Simulation summary

Formula	Space group	Theory	Remark	Result
Sr2Mn2O5	Ima2	r²SCAN+U	-	net magnetic moment μ 0.44 μ_B/atom
ZrRhAu	P6₃/mmc	r²SCAN	-	average net Bader charge per Zr atom 1.75 e; average net Bader charge per Rh atom -1.00 e; average net Bader charge per Au atom -0.75 e
Rb2LiPaTe4	P2/m	r²SCAN+rVV10 shifted to the HSE06 gap	-	refractive index n (λ → ∞) 2.53; ε_inf 6.41; n(589 nm) 2.87; zero-frequency electronic birefringence Δn(0) 0.312; birefringence at 589 nm 0.802; direct absorption edge (α = 1 μm⁻¹) 1.78 eV
Sr₃Ni₂Zn₂P₄	P-3m1	r²SCAN	-	net magnetic moment μ 0.03 μ_B/atom
NaTl₃Mo₂O₈	P-3m1	r²SCAN	-	size of the Mo NMR quadrupolar coupling CQ 0.704 MHz; highest NQR transition frequency for Mo 0.211 MHz
FrGdZnTe₃	Cmcm	r²SCAN+rVV10 shifted to the HSE06 gap	-	refractive index n (λ → ∞) 2.55; ε_inf 6.48; n(589 nm) 2.86; zero-frequency electronic birefringence Δn(0) 0.164; birefringence at 589 nm 0.303; direct absorption edge (α = 1 μm⁻¹) 2.29 eV
YSc2Ni4Ge4	Immm	r²SCAN	-	bulk elastic modulus 135 GPa
SrMgVF6	P-31c	r²SCAN+U	-	⟨μ_spin(V)⟩ including induced moments 3 Bohr magnetons
Mg6ZnIn3	P21/m	r²SCAN	-	Fermi-level density of states 0.37 per eV per atom
LaRuIr₂Al₄	R-3m	r²SCAN	-	imaginary dielectric function ε2 (interband only) at 0.5 eV 30; imaginary dielectric function ε2 (interband only) at 0.75 eV 32; imaginary dielectric function ε2 (interband only) at 1 eV 29; imaginary dielectric function ε2 (interband only) at 1.25 eV 29; imaginary dielectric function ε2 (interband only) at 1.5 eV 21; imaginary dielectric function ε2 (interband only) at 2 eV 12
V2FePt8	C2/m	r²SCAN	-	density of states at the Fermi level with spin-orbit coupling 0.79 per eV per atom; E_coh with spin-orbit coupling 5.41 eV atom⁻¹
KCoNpS₃	P2₁/m	r²SCAN	-	average net Bader charge per K atom 0.84 e; average net Bader charge per Co atom 0.66 e; average net Bader charge per Np atom 1.96 e; average net Bader charge per S atom -1.15 e
YPd₂Sn₂	P4/nmm	r²SCAN	metallic, and in good metals electrons carry most of the heat	Pugh's ratio B/G 5.03; longitudinal acoustic velocity 3.98 km/s; speed of sound (transverse waves) 1.58 km/s; average acoustic velocity 1.79 km/s; Debye characteristic temperature 191 K; minimal lattice thermal conductivity (k_min) 0.51 W/m-K
TaPd₂Au₂	C2/m	r²SCAN	metallic, and in good metals electrons carry most of the heat	Pugh's ratio B/G 2.72; longitudinal acoustic velocity 4.34 km/s; speed of sound (transverse waves) 2.16 km/s; average acoustic velocity 2.42 km/s; Debye characteristic temperature 285 K; minimal lattice thermal conductivity (k_min) 0.76 W/m-K
TlBiPo2	R-3m	r²SCAN+rVV10	-	number of electrons in occupied 6s states per Tl atom 1.9; Tl 6s-band center vs. VBM (occupied states) -5.41 eV; number of electrons in occupied 6p states per Tl atom 1.2; number of electrons in occupied 6s states per Bi atom 2.0; Bi 6s-band center vs. VBM (occupied states) -10.86 eV; number of electrons in occupied 6p states per Bi atom 2.7
Fe₅Si	Cmmm	r²SCAN	-	magnetisation μ0M 2.10 T; Fermi-level spin polarization -40 %
Cs₂KRhF₆	Fm-3m	r²SCAN shifted to the HSE06 gap	-	refractive index n (λ → ∞) 1.56; ε_inf 2.43; n(589 nm) 1.57; constringence 69; direct absorption edge (α = 1 μm⁻¹) 7.82 eV; calculated absorption onset energy minus bandgap 3.18 eV
N2TeS2	C2/m	r²SCAN+rVV10	-	N–N nearest-neighbor distance 1.09 Å; shortest Te–S bond length 2.68 Å
Y₂FeNiAl₄	Amm2	r²SCAN	-	volume per atom 18.1 Å^3/atom
Sr₂Ca(AsO₄)₂	R-3m	r²SCAN	-	shortest As–O bond length 1.66 Å; shortest Sr–O bond length 2.33 Å; shortest Ca–O bond length 2.52 Å
V3Mo2Al	P4/mmm	r²SCAN	-	intensity reflection coefficient at 450 nm 55 %; intensity reflection coefficient at 550 nm 60 %; intensity reflection coefficient at 633 nm 63 %; intensity reflection coefficient at 650 nm 64 %
ScHfSi₄	Amm2	r²SCAN	-	stiffness matrix element C44 101 GPa; stiffness matrix element C55 112 GPa; stiffness matrix element C66 126 GPa
La₂CoPtO₆	R-3	r²SCAN+U	-	effective hole mass parallel to the ab plane 2.3 m₀; hole effective mass along the c axis 2.9 m₀
HfPtSi	Pnma	r²SCAN	-	real relative permittivity (n² − k²) at 633 nm 11; Im(ε) at 633 nm 23